Ag substituting for Pt in FePtNi6 (space group P4/mmm) (1 in 4) was studied in PET-OMat-S (machine-learned potential), where its substitutional energy equals 0.95 eV.

In substituting for Si (In$_{Si}$) (site 2 of 2) in ScSi$_2$NbO$_8$ (space group I$\bar{4}$m2, tetragonal) (1/6 substitution) was studied in SevenNet-0+D3(BJ) (machine-learned potential), where its substitutional energy equals 6.89 eV.

Within MACE-MPA-0 (machine-learned potential), Cd substituting for Al (site 1 of 2) in InGa3Al2N6 (space group P3m1) (1 in 6) is found to have a substitutional energy of 4.16 eV.

Within SevenNet-l3i5 (machine-learned potential), P substituting for C (P$_{C}$) (next to 3 Nb and 2 Ta) in ordered Ta$_{0.5}$Nb$_{0.5}$C (space group P$\bar{6}$m2, hexagonal) (1/16 substitution) is found to have a substitutional energy of 0.59 eV.

Ga substituting for Si (site 2 of 2) in HfSnSi2O8 (space group I-4m2) (1 in 6) was studied in GGA-PBEsol, where its substitutional energy equals 5.46 eV.

A substitutional B impurity (B$_{Al}$) (site 1 of 2) in dhcp Al (biaxial ε$_∥$ = +2% on (0001), doping level 1/36) was studied in GGA-PBEsol, where its substitutional energy equals 1.91 eV.

Within GGA-PBE, Ga substituting for Ru (Ga$_{Ru}$) in rutile RuO$_2$ (1/8 substitution) (remark: doubtful: it includes the strain energy of another functional's geometry) is found to have a substitutional energy of -1.04 eV.

Within PET-MAD-S 1.6 (machine-learned potential), F substituting for N (F$_{N}$) (site 1 of 3) in Ti$_6$CN$_5$ (space group P$\bar{1}$, triclinic) (1/10 substitution) is found to have a substitutional energy of -0.32 eV.

Within GGA-PBEsol, Mo substituting for Ta (Mo$_{Ta}$) in anti-CdI2-type Ta$_2$C (1/18 substitution) is found to have a substitutional energy of 0.74 eV.

P substituting for O (P$_{O}$) (next to 1 Hf and 2 Ti) in ordered Hf$_{1.5}$Ti$_{1.5}$N$_2$O$_3$ (space group Amm2, orthorhombic) (1/18 substitution) was studied in SevenNet-0 (machine-learned potential), where its substitutional energy equals 6.25 eV.

P substituting for Se (P$_{Se}$) (site 1 of 2) in γ-GaSe (space group R3m, rhombohedral) (biaxial ε$_∥$ = +2% on (0001), doping level 1/14) was studied in PBE+D3(BJ), where its substitutional energy equals 1.30 eV.

Within WC, In substituting for Si (In$_{Si}$) (next to 4 Si) in ordered Sn$_{0.125}$Si$_{0.875}$ (space group P$\bar{4}$3m, cubic) (1/28 substitution) (remark: doubtful: it includes the strain energy of another functional's geometry) is found to have a substitutional energy of 0.84 eV.